Simulation summary

We ran PET-OMAD-S (machine-learned potential) on In4SnSe8 (R3m, #160) (+3% axial strain along [1-100] at fixed cross-section) and found that its energy relative to the unstrained cell is 4.819 meV/atom and its uniaxial stress, positive in tension is 1.876 GPa. When Sr2InBi5 (Cmmm, #65) (shear strain of +4.5% between the [100] and [010] directions) is calculated with PET-OMat-S (machine-learned potential), the energy relative to the unstrained cell is 3.148 meV/atom and the shear stress is 0.701 GPa. We ran DFT (r2SCAN) on Fe2TeSeS2 (Pm) (+3% biaxial strain in the (100) plane) and found that its energy relative to the unstrained cell is 22.82 meV/atom and its mean in-plane stress, positive in tension is 7.253 GPa. We ran PET-OMAD-S (machine-learned potential) on CaGa2Se2Te2 (Cccm) (+3.6% biaxial strain in the (001) plane, other dimensions held) and found that its energy relative to the unstrained cell is 17.38 meV/atom and its mean in-plane stress, positive in tension is 2.583 GPa. We ran MACE-MPA-0 (machine-learned potential) on Sc3CoIn (P6_3/mmc, #194) (-1.6% axial strain in the [1-100] direction) and found that its energy relative to the unstrained cell is 1.353 meV/atom and its uniaxial stress, positive in tension is -1.325 GPa. When Hg2Cd3S4Te (R3m, #160) (under biaxial strain of +1.5% in the (10-10) plane) is calculated with SOGGA, the energy relative to the unstrained cell is 2.228 meV/atom and the mean in-plane stress, positive in tension is 1.054 GPa. We ran DFT (PBEsol) on Al2TaNbO8 (Cm, #8) (under biaxial strain of -3% in the (100) plane) and found that its energy relative to the unstrained cell is 23.89 meV/atom and its mean in-plane stress, positive in tension is -10.75 GPa. We ran SevenNet-l3i5 (machine-learned potential) on Sn2Ge5Se3Te4 (Cm, #8) (+3% biaxial strain in (100), no Poisson relaxation) and found that its energy relative to the unstrained cell is 10.69 meV/atom and its mean in-plane stress, positive in tension is 1.843 GPa. We ran DFT (PBEsol) on Fe3CoPt2 (P2/m, #10) (under biaxial strain of -1.2% in the (010) plane) (remark: doubtful) and found that its energy relative to the unstrained cell is 4.377 meV/atom. When HgZn3S2Se2 (R3m) (+2% biaxial strain in the (0001) plane, other dimensions held) is calculated with DFT (r2SCAN), the energy relative to the unstrained cell is 7.631 meV/atom and the mean in-plane stress, positive in tension is 2.673 GPa. We ran SevenNet-l3i5 (machine-learned potential) on C40 CrSi2 (+0.5% axial strain in the [0001] direction) and found that its energy relative to the unstrained cell is 0.226 meV/atom and its uniaxial stress, positive in tension is 1.187 GPa. We ran PET-OMat-S (machine-learned potential) on CaSb (P6_3/mmc, #194) (under biaxial strain of +3% in the (0001) plane) and found that its energy relative to the unstrained cell is 13.24 meV/atom and its mean in-plane stress, positive in tension is 1.206 GPa. When KBe2BO3F2 (R-3c, #167) (shear strain of +4.5% between the [11-20] and [0001] directions) is calculated with DFT (r2SCAN), the energy relative to the unstrained cell is 1.665 meV/atom and the shear stress is 1.015 GPa. We ran CHGNet 0.3.0 (machine-learned potential) on KLaZrSnO6 (I-4) (-2% biaxial strain in the (110) plane) and found that its energy relative to the unstrained cell is 10.12 meV/atom and its mean in-plane stress, positive in tension is -5.993 GPa. We ran Stillinger-Weber (force field) on Hg8SeTe7 (Pmm2) (+2.4% biaxial strain in the (001) plane) and found that its energy relative to the unstrained cell is 5.604 meV/atom and its mean in-plane stress, positive in tension is 1.118 GPa. We ran DFT (PBEsol) on NaCa2Ga4 (Immm, #71) (under biaxial strain of -1.5% in the (100) plane) (remark: doubtful) and found that its energy relative to the unstrained cell is 3.005 meV/atom. We ran DFT (r2SCAN) on orthorhombic BeSiN2 (-1.6% axial strain in the [010] direction) and found that its energy relative to the unstrained cell is 3.232 meV/atom and its uniaxial stress, positive in tension is -7.521 GPa. When C4H4O2 (P2_1, #4) (+3% biaxial strain in (001), no Poisson relaxation) is calculated with rVV10, the energy relative to the unstrained cell is 1.309 meV/atom and the mean in-plane stress, positive in tension is 0.636 GPa. We ran MS0 on MgHg3Se3Te (P3m1, #156) (under biaxial strain of -1.5% in the (11-20) plane) and found that its energy relative to the unstrained cell is 2.840 meV/atom and its mean in-plane stress, positive in tension is -0.996 GPa. We ran SevenNet-l3i5 (machine-learned potential) on anti-rutile Ti2N (+2.4% biaxial strain in (110), no Poisson relaxation) and found that its energy relative to the unstrained cell is 20.61 meV/atom and its mean in-plane stress, positive in tension is 10.37 GPa. We ran Tersoff (force field) on GeSi2 (P-3m1, #164) (+2.4% biaxial strain in (0001), no Poisson relaxation) and found that its energy relative to the unstrained cell is 16.08 meV/atom and its mean in-plane stress, positive in tension is 4.890 GPa. We ran SevenNet-0 (machine-learned potential) on chalcopyrite CuGaSe2 (I-42d, #122) (under biaxial strain of -0.8% in the (110) plane) and found that its energy relative to the unstrained cell is 0.806 meV/atom and its mean in-plane stress, positive in tension is -0.720 GPa. When SnSi4Ge4C (Cm, #8) (under biaxial strain of +2.25% in the (100) plane) is calculated with DFT (LDA), the energy relative to the unstrained cell is 11.32 meV/atom and the mean in-plane stress, positive in tension is 4.108 GPa. When Pd5Ag (C2/m, #12) (under biaxial strain of -2% in the (001) plane) is calculated with EAM (force field), the energy relative to the unstrained cell is 11.07 meV/atom and the mean in-plane stress, positive in tension is -6.272 GPa.